Calculated properties

Crystal	Space group	System	Theory	Remark	Result
wurtzite-type AlN with lithium substituted on 8.33% and vanadium on 8.33% of the cation sites	-	stress-free, one quasi-random Al40Li4V4N48 cell, single domain	HSE06 hybrid DFT	not checked against measurements; only r2SCAN+rVV10 found the lowest electronic state	elastic constant C11 343 GPa; elastic constant C12 135 GPa; elastic constant C13 107 GPa; elastic constant C33 259 GPa; elastic constant C44 106 GPa
bare W(110)	-	reaction [C2H5O]* + MoOCl4 → Cl* + [C2H5O]MoOCl3 at a full inhibitor layer of ethanol (bound by EtOH → C2H5O* + ½ H2; 6.7 per nm²), 1.48 nm² cell, gas at 10 Pa	transition-state theory on r2SCAN+rVV10	not checked against measurements; a lower path may exist; each molecule is taken to wait as the bound ion; other bonds change too; the adsorbed precursor is ionized, so this holds only at about one per cell; with estimated vibrations	log10 of the net turnover frequency in s⁻¹ at 250 °C, neglecting competing reactions -0.9; log10 of the net turnover frequency in s⁻¹ at 400 °C, neglecting competing reactions 3.3; log10 of the net turnover frequency in s⁻¹ at 550 °C, neglecting competing reactions 4.1
non-crystalline InGaZnO4 formed by cooling at 270 kelvin per picosecond	-	Zn atom (bonded to 4 O; 2.89 Å from the defect) at interstitial H (charge -1; as a hydroxyl; nearest metals Ga at 2.2 Å, In at 2.6 Å, In at 2.6 Å, Zn at 2.9 Å and In at 3.4 Å)	r2SCAN meta-GGA	not checked against measurements; a learned potential made the glass; it may ionize in a larger cell; metals trap two of the electrons, and in HSE06 such forms are almost never as stable as charge +1; without the cell's charged background, about 0.2 eV higher per unit of positive charge; with the core hole its sign may differ	Zn 1s binding energy shift without final-state effects, relative to the Zn average in the defect-free film -0.25 eV; Zn 1s binding energy shift in the initial-state approximation, relative to the same atom without the defect -0.66 eV
near-interface N dangling bond back-bonded to two Si for Si2N2O on Si(001)	-	4.6 Å into the amorphous Si2N2O from interface 1, total charge 0, reaction: N-H + H′2 → N-H′ + HH′	r2SCAN+rVV10	one path at one site in one model; more than one step, with one saddle converged; not checked against measurements	ETS − [E(neutral passivated site) + E(H2, gas)] 1.98 eV
a Ga vacancy with added H near the interface of amorphous Al2O3 on amorphous InGa3Zn2O8	-	2.2 Å into the amorphous InGa3Zn2O8 from interface 1	HSE06 hybrid DFT	one site in one model; not checked against measurements	binding energy of H relative to a free H atom (positive if bound), charge state +2 before and after binding 5.12 eV; Eb(H) at EF = EV of a-InGa3Zn2O8 (vs. free H atom, Eb > 0 means bound) 5.12 eV
adsorbed Ti monomer on two Ti monolayers grown pseudomorphically on Ta(110)	-	-	transition-state theory on r2SCAN+rVV10 with PBEsol's prefactor	not checked against measurements; the added element's arrangement is assumed	hop frequency per pathway in the second easiest direction at 25 °C 4.4e+06 s⁻¹; hop frequency per pathway in the second easiest direction at 100 °C 5.3e+07 s⁻¹; hop frequency per pathway in the second easiest direction at 250 °C 9e+08 s⁻¹; hop frequency per pathway in the second easiest direction at 400 °C 4.4e+09 s⁻¹
reaction SiF2(SH)⁺(g) → SiF2(g) + SH⁺(g)	-	-	ωB97M-V//ωB97X-D3(BJ)	not checked against measurements	dissociation energy (T = 0 K) 4.19 eV
rearranged form of bare C54-TiSi2(001), after adsorbing 15.3 Cl per nm²	-	1.57 nm² cell	r2SCAN+rVV10	a rebuilt layer, which a real surface needn't reach	mean Bader charge of added Cl bonded to 1 Si -0.75 e; mean Cl-Si bond distance for added Cl coordinated to 1 Si 2.035 angstrom
OH-terminated amorphous Al2O3 (7.2 OH nm⁻²)	-	reaction OH* + OctPO3H2 → C8H18O3P* + H2O (OctPO3H2 = octylphosphonic acid), 2.22 nm² cell	r2SCAN+rVV10	one patch of a glass that a learned potential made; other bonds change too; the path is probably at a poor site; the slab has a lower form	final-state (FS) bond length of the new Al–O bond 2.01 angstrom
clean Si(001)-2×1	-	band of the rock of PH2 bonded to Si (one mode per cell) at the reacting site after the step PH3(g) → PH2* + H* (at the two atoms of one dimer (bare Si and bare Ge)), 2.4 nm² cell	DFT (PBEsol)	the product may have lower forms	harmonic frequency 662 cm-1
rhodium metal (Rh)	Fm-3m, #225	unsupported 0.66-nm-thick nanosheet with (111) faces, made, 3 atomic layers, with 8 H atoms/nm² adsorbed in an ordered layer on the top face, 300 K, current along [1-21]	r2SCAN meta-GGA	not checked against measurements; magnetic here, unlike the bulk, perhaps spuriously; functionals differ widely on its moments	Sharvin conductance per width GSh/W at a Fermi-level offset of -0.2 eV 15.5 G₀/nm; Sharvin conductance per width GSh/W at a Fermi-level offset of -0.1 eV 15.4 G₀/nm; Sharvin conductance per width GSh/W at a Fermi-level offset of +0.1 eV 14.8 G₀/nm; Sharvin conductance per width GSh/W at a Fermi-level offset of +0.2 eV 14.8 G₀/nm
SiBr3I(a) → SiBr2I(a) + Br(a) on the Si-terminated (10-12) face of NbSi2	-	-	r2SCAN+rVV10//rev-vdW-DF2	not checked against measurements	ΔE of reaction with adsorbates at infinite separation -1.56 eV